GaN (wurtzite), Zn content 25% and Hf content 25% of cation sites, fully relaxed, one Ga24Zn12Hf12N48 SQS, uniform switching through the layered hexagonal (P6_3/mmc) structure by DFT (LDA) (remark: not checked against measurements) → energy barrier to polarisation reversal, ΔEb 184.2 meV per formula unit, energy difference between the reversed and initial states at fixed dopant positions -4.6 meV per formula unit, c-axis spontaneous polarization, half the polarization change on switching 117.6 μC cm⁻²
polar orthorhombic (Pca21) ZrO2 with Y on 6.25% of the cation sites and Nb on 6.25% of the cation sites, (001) film at -2% biaxial strain, one quasi-random Zr28Y2Nb2O64 cell, uniform polarization reversal with the polar and spacer layers swapping roles by DFT-PBEsol (remark: not checked against measurements) → energy barrier to polarisation reversal, ΔEb 36.5 meV per formula unit, energy difference between the reversed and initial states at fixed dopant positions -1.4 meV per formula unit, c-axis spontaneous polarization, half the polarization change on switching 60.5 μC cm⁻²
Lu-doped wurtzite AlN with Lu on 33.3% of cation sites, film orientation (0001), biaxial strain 0%, one Al32Lu16N48 SQS, switching path: uniform, via layered hexagonal by DFT (LDA) (remark: not checked against measurements) → energy barrier to polarisation reversal, ΔEb 283.0 meV per formula unit, energy difference between the reversed and initial states at fixed dopant positions 1.9 meV per formula unit, c-axis spontaneous polarization, half the polarization change on switching 109.4 μC cm⁻²
orthorhombic Pca2_1 Hf0.5Zr0.5O2 with Y and Gd on 6.25% and 6.25% of the cation sites and compensating V_O on 3.12% of the O sites, zero stress, single Hf14Zr14Y2Gd2O62 SQS, lowest-energy unconstrained switching path found, 32 f.u. reversed by DFT (LDA) (remark: not checked against measurements) → energy barrier to polarisation reversal, ΔEb 63.6 meV per formula unit
vacancy-compensated Ca-doped Pca2₁ HfO2, Ca on 3.12% of cation sites and vacancies on 1.56% of O sites, biaxially strained (-1%) (111) film, single Hf31CaO63 SQS, coherent polarization reversal through the tetragonal structure by DFT-PBEsol (remark: not checked against measurements) → energy barrier to polarisation reversal, ΔEb 64.7 meV per formula unit, energy difference between the reversed and initial states at fixed dopant positions 18.5 meV per formula unit, c-axis spontaneous polarization, half the polarization change on switching 51.6 μC cm⁻²
wurtzite Al0.75Sc0.25N with La on 16.7% of the cation sites, (0001) film at +2% biaxial strain, one quasi-random Al28Sc12La8N48 cell, lowest unconstrained path found for polarization reversal in 48 formula units by HSE06 on r²SCAN+rVV10 geometries (remark: not checked against measurements) → energy barrier to polarisation reversal, ΔEb 17.5 meV per formula unit
O-deficient orthorhombic Pca2_1 HfO2 with uncompensated vacancies on 3.12% of the O sites, σ = 0, Hf32O62 cell, lowest unconstrained +P → −P path found for 32 f.u. by HSE06 on r²SCAN+rVV10 geometries (remark: not checked against measurements; may be too low; a path that begins at a vacancy wasn't tried) → energy barrier to polarisation reversal, ΔEb 70.6 meV per formula unit
polar orthorhombic (Pca21) Hf0.5Zr0.5O2 with Sc on 6.25% of the cation sites and compensating vacancies on 1.56% of the O sites, (111) film at -3% biaxial strain, one quasi-random Hf15Zr15Sc2O63 cell, lowest unconstrained path found for polarization reversal in 32 formula units by DFT (r2SCAN) (remark: not checked against measurements; the path passes a structure below both polar states; its saddle is one of uniform reversal) → energy barrier to polarisation reversal, ΔEb 14.9 meV per formula unit
vacancy-compensated Y-doped Pca2₁ Hf0.5Zr0.5O2, Y on 6.25% of cation sites and vacancies on 1.56% of O sites, (111) thin film, in-plane biaxial strain 0%, one Hf15Zr15Y2O63 quasirandom supercell, homogeneous ferroelectric switching along the polar/spacer layer-exchange path by DFT (LDA) (remark: not checked against measurements) → energy barrier to polarisation reversal, ΔEb 42.5 meV per formula unit, energy difference between the reversed and initial states at fixed dopant positions 18.1 meV per formula unit, c-axis spontaneous polarization, half the polarization change on switching 51.1 μC cm⁻²
polar orthorhombic (Pca21) Hf0.5Zr0.5O2 with Ga on 6.25% of the cation sites and compensating vacancies on 1.56% of the O sites, (111) film at -1% biaxial strain, one quasi-random Hf15Zr15Ga2O63 cell, uniform polarization reversal through the tetragonal structure by r²SCAN+rVV10 (remark: not checked against measurements; the tetragonal structure is distorted) → energy barrier to polarisation reversal, ΔEb 43.6 meV per formula unit, energy difference between the reversed and initial states at fixed dopant positions 34.3 meV per formula unit, c-axis spontaneous polarization, half the polarization change on switching 45.5 μC cm⁻², out-of-plane spontaneous polarisation 26.9 μC cm⁻²
polar orthorhombic (Pca21) Hf0.5Zr0.5O2 with Ti on 6.25% of the cation sites, (001) epitaxial film, biaxial strain of -3%, alloy modelled by one Hf15Zr15Ti2O64 SQS, spatially uniform switching by oxygen transit through the metal planes, via Pbcm by r²SCAN+rVV10 (remark: not checked against measurements) → energy barrier to polarisation reversal, ΔEb 95.9 meV per formula unit, energy difference between the reversed and initial states at fixed dopant positions 0.6 meV per formula unit, c-axis spontaneous polarization, half the polarization change on switching 64.2 μC cm⁻²
vacancy-compensated Cd-doped Pca2₁ HfO2, Cd on 9.38% of cation sites and vacancies on 4.69% of O sites, zero stress, single Hf29Cd3O61 SQS, lowest-energy unconstrained switching path found, 32 f.u. reversed by r²SCAN+rVV10 (remark: not checked against measurements; the saddle is unconfirmed) → energy barrier to polarisation reversal, ΔEb 45.7 meV per formula unit
Ce-doped o-HfO2 (Pca2₁) at 6.25% of the cation sites, with the dopants layered in successive adjacent cation planes perpendicular to b, mechanically free Hf30Ce2O64 cell, single-domain switching, spacer layers turning polar and polar layers nonpolar by DFT (r2SCAN) (remark: not checked against measurements; another path to the same state is lower) → energy barrier to polarisation reversal, ΔEb 61.2 meV per formula unit
In-doped wurtzite Al0.75Sc0.25N with In on 2.08% of cation sites, fully relaxed, one Al35Sc12InN48 SQS, uniform switching through the layered hexagonal (P6_3/mmc) structure by DFT (r2SCAN) (remark: not checked against measurements) → energy barrier to polarisation reversal, ΔEb 138.1 meV per formula unit, energy difference between the reversed and initial states at fixed dopant positions 7.1 meV per formula unit, c-axis spontaneous polarization, half the polarization change on switching 117.9 μC cm⁻²
vacancy-compensated Lu-doped Pca2₁ HfO2, Lu on 12.5% of cation sites and vacancies on 3.12% of O sites, zero stress, single Hf28Lu4O62 SQS cell, homogeneous polarization switching with polar and spacer layers interchanged by DFT (r2SCAN) (remark: not checked against measurements) → energy barrier to polarisation reversal, ΔEb 50.9 meV per formula unit, energy difference between the reversed and initial states at fixed dopant positions 34.9 meV per formula unit, c-axis spontaneous polarization, half the polarization change on switching 43.2 μC cm⁻²
O-deficient orthorhombic Pca2_1 Hf0.75Zr0.25O2 with uncompensated vacancies on 4.69% of the O sites, zero stress, single Hf24Zr8O61 SQS, homogeneous polarization switching via Pbcm, O ions crossing the cation planes by DFT-PBEsol (remark: not checked against measurements) → energy barrier to polarisation reversal, ΔEb 134.3 meV per formula unit, energy difference between the reversed and initial states at fixed dopant positions 9.0 meV per formula unit, c-axis spontaneous polarization, half the polarization change on switching 65.3 μC cm⁻²